Computed values

According to r2SCAN+U, the (110) surface of Cu2MoO4 (space group I41/amd) (on: cation) has an adsorption energy of H2O on a metal or metalloid ion of -0.39 eV, an adsorption energy of NH3 on a metal or metalloid ion of -0.68 eV and an adsorption energy of H2O on a metal or metalloid ion less that of NH3 of 0.29 eV.
At the r²SCAN level, the (10-14) surface of Ba2Ir5Ga2 (space group R-3m) shows a surface energy of 1.17 J/m2.
According to PBEsol, TbMoSi (space group Pmmn) has a volume of 18.9 Å³/atom.
According to r2SCAN+rVV10, the (1 1 0) facet of nickel ruthenium zinc antimonide (NiRu8Zn7Sb8) (space group Fm-3m, #225) (nonmagnetic calculation) has a surface energy of 1.65 J/m2.